DFT results

KCo3O4 in Pmn21 | r2SCAN+U | net magnetization 0.25 Bohr magnetons per atom
CsAgHfF6 in P3m1 | r²SCAN | density ρ 5.51 g cm⁻³ | cohesive energy (E_coh) 4.87 eV atom⁻¹
Cs2KMoF6 in Fm-3m | PBE | volume 20.5 Å³ per atom
BiSnO2Br in P4/mmm | r2SCAN+rVV10 | volume 19.5 Å³ per atom
BiOF (bismuth oxyfluoride) in Pbcm | HSE06 | formation energy from the elements -1.77 eV atom⁻¹
NbSBr in F-43m | r2SCAN+rVV10 | formation energy from the elements -1.25 eV atom⁻¹
NiAl2 in Pnma | r²SCAN | formation energy from the elements -0.47 eV atom⁻¹
Rb3TaS4 in Pnma | r²SCAN | electronic dielectric permittivity ε_el (r2SCAN meta-GGA) 3.29
chalcopyrite silver aluminum selenide | HSEsol | net magnetization 0.00 Bohr magnetons per atom
L21 ScCu2Ga | PBE | net magnetization 0.00 Bohr magnetons per atom
MoCrBH in P4/mbm, non-spin-polarized | r²SCAN | rigidity modulus 151 GPa | E 387 GPa
CaCuOBr in R-3m | r²SCAN | formation energy from the elements -1.76 eV atom⁻¹